Simulation summary

When BaKP (Pnma) is calculated with HSE06 hybrid DFT, the calculated band gap is 1.63 eV.
When the (111) face of VCs4Se4 (I41/acd) is calculated with r2SCAN meta-GGA (remark: perhaps lowered by a distortion), the surface energy is 0.21 J m-2.